First-principles data

1. gaseous GeCl3(OAc), name: (acetato)trichlorogermane: ωB97M-V//ωB97X-D3(BJ) Cl 3p AO contribution to the excess-electron MO (optimized anion) 47 %, Ge 4s AO contribution to the excess-electron MO (optimized anion) 30 %, Ge 4p AO contribution to the excess-electron MO (optimized anion) 14 %, O 2p AO contribution to the excess-electron MO (optimized anion) 4 %, root-mean-square radius of the excess electron's orbital at the optimized anion geometry 2.2 Å
2. gaseous GeCl2(OtBu), name: (tert-butoxo)dichlorogermanium: ωB97M-V//ωB97X-D3(BJ) Cl 3p AO contribution to the excess-electron MO (optimized anion) 38 %, Ge 4s AO contribution to the excess-electron MO (optimized anion) 28 %, Ge 4p AO contribution to the excess-electron MO (optimized anion) 24 %, O 2p AO contribution to the excess-electron MO (optimized anion) 4 %, root-mean-square radius of the excess electron's orbital at the optimized anion geometry 2.1 Å
3. gaseous GeCl3(NHMe), name: trichloro(methylamino)germane: ωB97M-V//ωB97X-D3(BJ) Cl 3p AO contribution to the excess-electron MO (optimized anion) 45 %, Ge 4s AO contribution to the excess-electron MO (optimized anion) 28 %, Ge 4p AO contribution to the excess-electron MO (optimized anion) 19 %, root-mean-square radius of the excess electron's orbital at the optimized anion geometry 2.2 Å
4. gaseous IrO2Cl2, name: dichlorodioxoiridium: ωB97M-V//ωB97X-D3(BJ) Cl 3p AO contribution to the excess-electron MO (optimized anion) 55 %, Ir 5d AO contribution to the excess-electron MO (optimized anion) 44 %, root-mean-square radius of the excess electron's orbital at the optimized anion geometry 2.1 Å
5. gaseous SF4Cl, name: chlorotetrafluorosulfur: ωB97M-V//ωB97X-D3(BJ) Cl 3p AO contribution to the excess-electron MO (optimized anion) 66 %, F 2p AO contribution to the excess-electron MO (optimized anion) 14 %, S 3s AO contribution to the excess-electron MO (optimized anion) 9 %, S 3p AO contribution to the excess-electron MO (optimized anion) 9 %, root-mean-square radius of the excess electron's orbital at the optimized anion geometry 1.8 Å
6. gaseous SnCl4(PH3), name: tetrachloro(phosphine)tin: ωB97M-V//ωB97X-D3(BJ) Cl 3p AO contribution to the excess-electron MO (optimized anion) 46 %, Sn 5s AO contribution to the excess-electron MO (optimized anion) 36 %, Sn 5p AO contribution to the excess-electron MO (optimized anion) 10 %, root-mean-square radius of the excess electron's orbital at the optimized anion geometry 2.4 Å
7. gaseous MnCl3, name: manganese trichloride: ωB97M-V//ωB97X-D3(BJ) Cl 3p AO contribution to the excess-electron MO (optimized anion) 65 %, Mn 3d AO contribution to the excess-electron MO (optimized anion) 34 %, root-mean-square radius of the excess electron's orbital at the optimized anion geometry 2.1 Å
8. gaseous SiCl3(dmp), name: trichloro(3-dimethylaminopropyl)silane: ωB97M-V//ωB97X-D3(BJ) Cl 3p AO contribution to the excess-electron MO (optimized anion) 33 %, Si 3p AO contribution to the excess-electron MO (optimized anion) 28 %, Si 3s AO contribution to the excess-electron MO (optimized anion) 26 %, fraction of the relaxed anion's excess-electron orbital outside the occupied free-atom shells 4 %, root-mean-square radius of the excess electron's orbital at the optimized anion geometry 2.2 Å
9. gaseous Si(GeH3)Cl3, name: trichloro(germyl)silane: ωB97M-V//ωB97X-D3(BJ) Cl 3p AO contribution to the excess-electron MO (optimized anion) 34 %, Si 3p AO contribution to the excess-electron MO (optimized anion) 32 %, Si 3s AO contribution to the excess-electron MO (optimized anion) 23 %, root-mean-square radius of the excess electron's orbital at the optimized anion geometry 2.1 Å
10. gaseous Sn(SiMe3)Cl3, name: trichloro(trimethylsilyl)tin: ωB97M-V//ωB97X-D3(BJ) Cl 3p AO contribution to the excess-electron MO (optimized anion) 34 %, Sn 5p AO contribution to the excess-electron MO (optimized anion) 30 %, Sn 5s AO contribution to the excess-electron MO (optimized anion) 24 %, Si 3p AO contribution to the excess-electron MO (optimized anion) 4 %, root-mean-square radius of the excess electron's orbital at the optimized anion geometry 2.3 Å
11. gaseous SnMeCl3, name: trichloro(methyl)tin: ωB97M-V//ωB97X-D3(BJ) Cl 3p AO contribution to the excess-electron MO (optimized anion) 40 %, Sn 5s AO contribution to the excess-electron MO (optimized anion) 31 %, Sn 5p AO contribution to the excess-electron MO (optimized anion) 20 %, root-mean-square radius of the excess electron's orbital at the optimized anion geometry 2.3 Å
12. gaseous GeCl4(NHMe2), name: tetrachloro(dimethylamine)germanium: ωB97M-V//ωB97X-D3(BJ) Cl 3p AO contribution to the excess-electron MO (optimized anion) 47 %, Ge 4s AO contribution to the excess-electron MO (optimized anion) 33 %, Ge 4p AO contribution to the excess-electron MO (optimized anion) 9 %, N 2p AO contribution to the excess-electron MO (optimized anion) 6 %, root-mean-square radius of the excess electron's orbital at the optimized anion geometry 2.3 Å
13. gaseous Sn(CH2SiMe3)Cl3, name: trichloro(trimethylsilylmethyl)tin: ωB97M-V//ωB97X-D3(BJ) Cl 3p AO contribution to the excess-electron MO (optimized anion) 35 %, Sn 5s AO contribution to the excess-electron MO (optimized anion) 27 %, Sn 5p AO contribution to the excess-electron MO (optimized anion) 26 %, C 2p AO contribution to the excess-electron MO (optimized anion) 6 %, root-mean-square radius of the excess electron's orbital at the optimized anion geometry 2.3 Å
14. gaseous PbCl3, name: lead trichloride: ωB97M-V//ωB97X-D3(BJ) Cl 3p AO contribution to the excess-electron MO (optimized anion) 64 %, Pb 6s AO contribution to the excess-electron MO (optimized anion) 21 %, Pb 6p AO contribution to the excess-electron MO (optimized anion) 13 %, root-mean-square radius of the excess electron's orbital at the optimized anion geometry 2.4 Å
15. gaseous SnCl3(acac), name: (acetylacetonato)trichlorotin: ωB97M-V//ωB97X-D3(BJ) Cl 3p AO contribution to the excess-electron MO (optimized anion) 41 %, Sn 5s AO contribution to the excess-electron MO (optimized anion) 33 %, Sn 5p AO contribution to the excess-electron MO (optimized anion) 16 %, root-mean-square radius of the excess electron's orbital at the optimized anion geometry 2.3 Å
16. gaseous GeCl3(NEt2), name: trichloro(diethylamino)germane: ωB97M-V//ωB97X-D3(BJ) Cl 3p AO contribution to the excess-electron MO (optimized anion) 44 %, Ge 4s AO contribution to the excess-electron MO (optimized anion) 28 %, Ge 4p AO contribution to the excess-electron MO (optimized anion) 17 %, root-mean-square radius of the excess electron's orbital at the optimized anion geometry 2.2 Å